Computed values

| Formula | Case | Method | Remark | Result |
|---|---|---|---|---|
| tetragonal rutile SnO2 | tantalum substituting for tin neighboring nitrogen substituting for oxygen, charge 0, Cs symmetry, local vibrational mode: the only one | RPBE at r2SCAN's lattice | its lab check passed, but had no case like this | harmonic frequency 897 1/cm |
| α-Ge | strontium at a substitutional site, charge -2, Sr relaxed off the site, like an interstitial beside a vacancy, no free-carrier scattering | HSE06 (partly with r2SCAN force constants) + T-matrix and Boltzmann transport | the same calculation in r2SCAN missed its lab check on dopants that give free carriers; from a small supercell, whose images affect the defect strongly; rough, as an atom is too loosely held to be harmonic | concentration of defects at which the phonon thermal conductivity at room temperature falls by 10% 1.9e+18 cm⁻³; concentration of defects at which the phonon thermal conductivity at room temperature falls by 50% 3.1e+19 cm⁻³ |